{"formula": "cubic ZnBe3Se4", "sg": "P-43m", "case": "at 4 gigapascals", "xc": "PET-OMAD-S (machine-learned potential)", "V/N [A^3/atom]": 17.3}